Simulation summary

| crystal | case | theory | remark | stable charge across the gap of amorphous InGaZnO4 [e] |
|---|---|---|---|---|
| hydrogen interstitial near the heterointerface of an amorphous SiO$_2$ film on amorphous InGaZnO$_4$ | amorphous InGaZnO$_4$ layer, 0.6 Å away from interface 2, bonded to 1 oxygen atom(s) when the charge is +1 and 1 when it is -1 | hybrid DFT (HSE06) | one site in one model; shallow levels aren't counted; its depth differs with its charge | 1 |